HSE06+D3 run on TiSn3S7Se (Pm) finished: unit-cell parameter a = 6.059 Å, b-axis length = 3.604 Å, c-axis lattice parameter = 12.59 Å, crystallographic density D_x = 4.271 g/cm³, average nearest-neighbour interatomic distance = 2.513 Å, conventional-cell β = 90.82 degrees
DFT-LDA run on ordered BaMg0.25Cd0.75 (Im-3m, no. 229) finished: density of electronic states g(E) within roughly 0.4 eV on either side of the Fermi level = 0.844 states/eV per atom
HSE12 run on ZrTiIr (C2/m) finished: density of electronic states g(E) within roughly 0.4 eV on either side of the Fermi level = 0.494 states/eV per atom
GGA-PBEsol run on Y5Au4Al (P4/mmm), (101) surface, 7.0 Å film finished: WF = 3.53 eV
r2SCAN meta-GGA run on ordered CoSbTe0.5S0.5 (P21, no. 4) (remark: doubtful: the average over energy may be far from the value at the Fermi level itself, and can even change the other way) finished: density of electronic states g(E) within roughly 0.4 eV on either side of the Fermi level = 0.252 states/eV per atom
GGA-PBEsol run on In7TiAs5Sb3 (Cm, no. 8), dopants far apart (remark: doubtful: the cells may differ in a second way, such as a distortion that only some of them made, so their differences needn't come from the stated change) finished: pair interaction energy E_int (negative values indicate attraction) = -0.202 eV
r2SCAN meta-GGA run on Mn4PAs3 (Pm), Fe substituting for Mn (site 2 of 4), 1 in 16 finished: density of electronic states g(E) within roughly 0.4 eV on either side of the Fermi level = 0.440 states/eV per atom, DOS spin polarization near E_F = 4.95 %, net magnetic moment of the simulation cell (spin only) = 56.68 μ_B, largest local spin magnetic moment μ_spin = 3.810 μ_B
PET-OMAD-S (machine-learned potential) run on ordered Si0.5Ge0.25Sn0.25 (Fmm2, no. 42), (010) face, 4.8-Å-thick slab passivated with hydrogen finished: E_surf with the bulk solid and H2 molecules as reference states = 0.235 J/m^2
GGA-PBEsol run on ordered Cd0.6Hg0.4Se (R3m, no. 160) finished: calculated E_LUMO − E_HOMO = 0.000 eV
r2SCAN+D3(BJ) run on AgSb2Te4 (R-3m), sheet, 2 layers finished: average nearest-neighbour interatomic distance = 2.965 Å, distance between the outermost atomic planes = 24.11 Å, mean interlayer distance = 13.55 Å
PET-OMat-S (machine-learned potential) run on AlCu2Ta (P4/mmm, no. 123), neutral aluminum-on-copper antisite defect, 32-atom cell, chemical potentials of the pure elements finished: E_form = 0.19 eV
HSE03 run on Sn3Au2Pt (R-3c, no. 167) finished: density of electronic states g(E) within roughly 0.4 eV on either side of the Fermi level = 0.308 states/eV per atom
HSE06 hybrid DFT run on BaCF (C2/m, no. 12) finished: unit-cell parameter a = 7.712 Å, b-axis length = 4.387 Å, c-axis lattice parameter = 7.665 Å, crystallographic density D_x = 4.325 g/cm³, average nearest-neighbour interatomic distance = 2.187 Å, conventional-cell β = 94.55 degrees
DFT-LDA run on GeSi5 (R3, no. 146), neutral vacancy on the silicon sublattice (site 5 of 6), 48-atom cell, Si-rich growth conditions (remark: doubtful: it includes the strain energy of another functional's geometry) finished: E_form = 3.29 eV
r2SCAN meta-GGA run on Zn2HfMg (Fm-3m, no. 225), (110) face, film thickness 6.9 Å finished: average nearest-neighbour interatomic distance = 2.780 Å, film thickness measured between the outermost atomic centers = 4.990 Å, separation of the closest pair of atoms = 2.736 Å
r2SCAN meta-GGA run on Ga5Co6Hf (Cmmm, no. 65) finished: ΔH_f = -0.26 eV atom⁻¹